{"compound": "ZrAl2", "space_group": "P6/mmm", "system": "uniaxial strain ε = -3% along [1-100]", "method": "PET-MAD-S 1.6 (machine-learned potential)", "lowest optical phonon frequency at Γ (imaginary shown as negative) [cm^-1]": 137.5}
{"compound": "TaTiSi2C4", "space_group": "P3m1", "method": "HSE06 hybrid DFT", "lowest optical phonon frequency at Γ (imaginary shown as negative) [cm^-1]": 80.53}
{"compound": "PbSc2RuO6", "space_group": "R3", "method": "r2SCAN meta-GGA", "lowest optical phonon frequency at Γ (imaginary shown as negative) [cm^-1]": -581.4}
{"compound": "TiSnO4", "space_group": "I41/amd", "system": "lattice fixed to that of HfSnO4", "method": "GGA-PBEsol", "lowest optical phonon frequency at Γ (imaginary shown as negative) [cm^-1]": -126.8}
{"compound": "zinc-blende AlAs", "system": "[001], [110] shear strain component = +1.5%", "method": "r2SCAN meta-GGA", "lowest optical phonon frequency at Γ (imaginary shown as negative) [cm^-1]": 355.5, "isotropic average of the lattice thermal conductivity tensor at 300 K [W/mK]": 100.8, "κ_l,avg (300 K, no isotope scattering) [W/mK]": 100.8, "expt.": "unstrained AlAs (zincblende, F-43m): thermal conductivity = 0.8 W/(cm K)"}
{"compound": "RbAlPH", "space_group": "P63mc", "system": "+1.5% biaxial strain in the (0001) plane", "method": "PET-OMAD-S (machine-learned potential)", "lowest optical phonon frequency at Γ (imaginary shown as negative) [cm^-1]": 61.42}
{"compound": "ordered Ta0.25Nb0.75S2", "space_group": "C2/m", "method": "rVV10", "lowest optical phonon frequency at Γ (imaginary shown as negative) [cm^-1]": 86.66}
{"compound": "zircon-type ZrSiO4", "system": "(110) in-plane biaxial strain of +4.5%", "method": "r2SCAN+D3(BJ)", "lowest optical phonon frequency at Γ (imaginary shown as negative) [cm^-1]": 157.3, "orientationally averaged electronic relative permittivity ε_r,∞": 3.966, "long-wavelength refractive index n_∞ averaged over polarisation directions": 1.992, "expt.": "unstrained ZrSiO4 (zircon, I41/amd): electronic permittivity = 3.84 (above 10^12 Hz), refractive index = 1.95 (average)"}